Calculations on interstitial oxygen at the Σ = 5 (210)[001] symmetrical tilt grain boundary in fluorite-type NiSi2 (one solute per 1.30 nm² of boundary area) with RPBE (remark: not checked against measurements) yield an E_seg at the most stable site, relative to a bulk NiSi2 interstitial site (negative = bound) of -1.78 eV.

Calculations on H_i at the NiSi2(111)/3C-SiC(111) CSL interface (both surfaces Si-terminated) (area per solute 1.13 nm², supercell with 9:13 surface cells, rotation angle 13.9°, in-plane strains in SiC of 2.9% and 2.9%) with RPBE (remark: not checked against measurements; an idealized interface, with no sites tried inside the SiC) yield an E_seg at the most stable site, relative to a bulk NiSi2 interstitial site (negative = bound) of -1.19 eV.

Calculations on interstitial B at the coincidence interface of Si-terminated NiSi2(111) with Ti-terminated TiN(111) (lowest-energy interstitial site, 1 solute per 0.88 nm², 7:12 surface-cell coincidence, twist 10.9°, TiN strain -2.8% and -2.8%) with r2SCAN (remark: not checked against measurements; an idealized interface, with no sites tried inside the TiN) yield a ΔE for moving the solute from an interstitial site in bulk NiSi2 to the segregation site (negative = downhill) of -3.25 eV.

With r2SCAN, we obtain for interstitial C at the metastable form of the coincidence interface of Si-terminated NiSi2(111) with O-terminated α-quartz SiO2(0001) (lowest-energy interstitial site, 1 solute per 0.88 nm², 7:4 surface-cell coincidence, twist 19.1°, SiO2 strain 2.4% and 2.4%) (remark: not checked against measurements; an idealized interface, with no sites tried inside the SiO2; the partner has distorted; the clean interface may be only metastable) a ΔE for moving the solute from an interstitial site in bulk NiSi2 to the segregation site (negative = downhill) of -2.59 eV.